With r2SCAN+rVV10, we obtain for Y8GeSi3Te4 [R-3m] an Y 4d electron count per atom (filled states) of 2.0, a barycentre of the filled part of the Y 4d band referenced to the Fermi energy of -2.34 eV, a Ge 4s electron count per atom (filled states) of 1.4, a barycentre of the filled part of the Ge 4s band referenced to the Fermi energy of -7.79 eV, a Ge 4p electron count per atom (filled states) of 3.3 and a barycentre of the filled part of the Ge 4p band referenced to the Fermi energy of -1.28 eV. Calculations on the lithium silver protactinium sulfide LiAgPa2S6 [R3] with r2SCAN yield a m_h (∥ ab) of 2.1 mₑ and a hole effective mass along the c axis of 1.4 mₑ. With r2SCAN + SOC, we obtain for the rubidium barium thorium oxide Rb2BaThO4 [P2/m] a spin-orbit-induced spin splitting in the valence band of 0.00 meV, an α (VB spin splitting) of 0.00 eV Å, a spin-orbit-induced spin splitting in the conduction band of 0.00 meV and a spin-splitting coefficient α_CB of 0.00 eV Å. Calculations on BiSiTe3 [P-31m] with HSE06 + SOC yield an average electron effective mass of 0.14 mₑ. Calculations on AuTc(PO4)2 [P-1] with r2SCAN yield an average Bader charge of Au of 1.04 e, an average Bader charge of Tc of 2.30 e, an average Bader charge of P of 3.88 e and an average Bader charge of O of -1.39 e. Calculations on the strontium gallium oxide SrGa2O4 [I-42d] with r2SCAN yield a m_h (∥ ab) of 6.9 mₑ and a hole effective mass along the c axis of 5.3 mₑ. With r2SCAN + SOC, we obtain for CaSnGe2O6 [C2/c] a spin-orbit-induced spin splitting in the valence band of 0.00 meV, an α (VB spin splitting) of 0.00 eV Å, a spin-orbit-induced spin splitting in the conduction band of 0.00 meV and a spin-splitting coefficient α_CB of 0.00 eV Å. With r2SCAN, we obtain for Ce5Rh4 intermetallic [Pnma] a net magnetic moment μ of 0.50 μ_B/atom. Calculations on Ca2MgBi2 intermetallic [Ibam] with r2SCAN+rVV10 yield an average Bader charge of Ca of 1.41 e, an average Bader charge of Mg of 1.49 e and an average Bader charge of Bi of -2.15 e. With r2SCAN, we obtain for MnPdCu4 intermetallic [C2/m] a C44 of 92.9 GPa, a C55 of 48.4 GPa, a C66 of 86.9 GPa, a C15 of 15.4 GPa, a C25 of 3.6 GPa and a C35 of -23.2 GPa. Calculations on the magnesium ruthenium rhodium silicide MgRuRhSi [F-43m] with r2SCAN yield an atomic volume of 13.1 Å3/atom. Calculations on the barium tin phosphide Ba3SnP3 [P2_1/c] with HSE06 yield a calculated band-gap energy of 1.37 eV. With r2SCAN+rVV10, we obtain for C16H6O8Pb2 [C2/m] a d_NN(H–C) of 1.08 Å, a d_NN(C–O) of 1.27 Å, a nearest-neighbour spacing d(C–C) of 1.39 Å and a d_NN(Pb–O) of 2.31 Å. Calculations on Sr(AsF3)(AsF6)2 [P2_12_12_1] with r2SCAN yield an atomic volume of 16.4 Å3/atom. Calculations on Y2CuGa3 intermetallic [Pmm2] with r2SCAN yield an ε′(633 nm) of -4.5 and a dielectric loss factor ε″ at 633 nm wavelength of 15. With r2SCAN+rVV10, we obtain for the indium selenide In2Se [C2/m] an imaginary part of the interband dielectric function at 0.5 eV of 15, an imaginary part of the interband dielectric function at 0.75 eV of 20, an imaginary part of the interband dielectric function at 1 eV of 19, an imaginary part of the interband dielectric function at 1.25 eV of 20, an imaginary part of the interband dielectric function at 1.5 eV of 21 and an imaginary part of the interband dielectric function at 2 eV of 21.